formula	symmetry	system	theory	remark	result
half-Heusler TiPtGe	-	-	AM05	without LO-TO splitting	highest zone-center phonon frequency 243 cm⁻¹
Mg2CdO3	Immm	+3% biaxial strain in the (001) plane, other dimensions held	PET-OMat-S+D3(BJ) (machine-learned potential)	-	energy relative to the unstrained cell 19.80 meV/atom; mean in-plane stress, positive in tension 9.088 GPa
Nb4PtZn	C2/m	-	PBE+rVV10L	-	density of states within about 0.2 eV of the Fermi level 0.857 states/eV per atom
YVB4	Pbam, #55	-	DFT (PBE)	-	volume 10.0 Å³ per atom
BiSbO4	Cmmm	-0.8% biaxial strain in the (001) plane	MACE-MPA-0 (machine-learned potential)	-	energy relative to the unstrained cell 1.437 meV/atom; mean in-plane stress, positive in tension -1.964 GPa
Au2Ni3In2	Cm, #8	-	MACE-MPA-0 (machine-learned potential)	-	shear modulus (Hill average) 22.66 GPa; Young's modulus (Hill average) 62.74 GPa; Poisson's ratio (Hill average) 0.385; longitudinal speed of sound in a polycrystal 3.295 km/s; transverse speed of sound in a polycrystal 1.427 km/s; elastic Debye temperature 186.5 K
Ag5Cl3I2	Immm, #71	under biaxial strain of +3% in the (001) plane, other dimensions fixed	DFT (PBE)	doubtful	hole mass (harmonic mean over directions) 0.628 m_e
CrNiAs	P-62m, #189	ε_biax = -3.6% in the (0001) plane	DFT (PBE)	-	strain normal to the (0001) plane 3.509 %